Q: What does DFT (LDA) give for a sheet of Pb3Si2C3 [P3m1] (1 layer) (remark: doubtful)?
A: The workfunction is 4.58 eV.

Task: estimate the DFT (LDA) result for an α-moly disilicide(001) slab [I4/mmm] (3.9 Å slab).
Answer: workfunction 4.52 eV
Experiment gives MoSi2 (I4/mmm) a work function of 4.73 eV.

Task: estimate the DFT-PBEsol result for a TaWN2(100) slab [Imm2] (7.3 Å slab).
Answer: workfunction 4.64 eV

Task: estimate the DFT-PBE result for the (0001) surface of Mn3Ir [P63/mmc] (4.0 Å film) (remark: doubtful).
Answer: workfunction 4.81 eV

Task: estimate the DFT-PBEsol result for the (001) surface of rock-salt YSb [Fm-3m] (15.3 Å film).
Answer: workfunction 4.23 eV

Q: What does DFT-PBEsol give for a titanium monosilicide(010) slab [Cmmm] (12.3 Å slab)?
A: The workfunction is 3.64 eV.

Task: estimate the DFT-r2SCAN result for a Si3C(11-20) slab [R3m] (6.6 Å slab).
Answer: workfunction 4.85 eV

Task: estimate the r2SCAN+SOC result for a 2D slab of NbWS4.
Answer: workfunction 6.08 eV

Q: What does DFT-PBE give for a CrB-type calcium monosilicide(001) slab (9.7 Å slab)?
A: The workfunction is 3.42 eV.

Q: What does RPBE give for an IrPdGe(100) slab [P4/nmm] (9.6 Å slab)?
A: The workfunction is 4.60 eV.

Q: What does DFT-PBEsol give for a HfZrSi2(100) slab [Pmn2_1] (7.5 Å slab)?
A: The workfunction is 3.63 eV.

Q: What does DFT (LDA) give for a Re_W center in a sheet of tungsten telluride (on 1 of 12 sublattice sites)?
A: The workfunction is 3.83 eV.

Task: estimate the DFT-PBE result for a PdAuSn8(010) slab [C222] (17.6 Å slab).
Answer: workfunction 3.99 eV

Q: What does rev-vdW-DF2 give for an Ir2ZnSi2(0001) slab [P-3m1] (16.5 Å slab)?
A: The workfunction is 5.25 eV.

Task: estimate the DFT-PBEsol result for a film with its surfaces parallel to the (10-10) planes of nickel monoarsenide (≈9 Å thick, As → Sb substitution at the outermost As sites).
Answer: workfunction 4.50 eV

Task: estimate the DFT-PBE result for a film with its surfaces parallel to the (001) planes of VNi2 (≈8 Å thick, Ni → Pt substitution at the outermost Ni sites).
Answer: workfunction 5.11 eV

Task: estimate the DFT-PBEsol result for the (100) surface of NbReSi4 [C2/m] (4.0 Å film).
Answer: workfunction 4.49 eV

Task: estimate the DFT-PBEsol result for the (001) surface of Co2GeSi [P21] (4.5 Å film).
Answer: workfunction 4.69 eV

Task: estimate the DFT-PBE result for a film with its surfaces parallel to the (001) planes of chromium metal (≈10 Å thick, Cr → Mn substitution at the outermost Cr sites) (remark: doubtful).
Answer: workfunction 3.85 eV

Task: estimate the DFT-PBEsol result for a B20 cobalt monogermanide(001) slab (7.0 Å slab).
Answer: workfunction 4.58 eV

Q: What does DFT-PBEsol give for the (110) surface of BaHg [Pm-3m] (17.3 Å film)?
A: The workfunction is 2.56 eV.

Q: What does DFT-PBEsol give for a Si2CGe(11-20) slab [R3m] (5.0 Å slab)?
A: The workfunction is 4.89 eV.

Task: estimate the r2SCAN+rVV10 result for an actinium dihydride(111) slab [Fm-3m] (10.1 Å slab).
Answer: workfunction 2.39 eV

Task: estimate the DFT-r2SCAN result for the (110) surface of InPb4Te5 [I4/mmm] (9.6 Å film).
Answer: workfunction 4.26 eV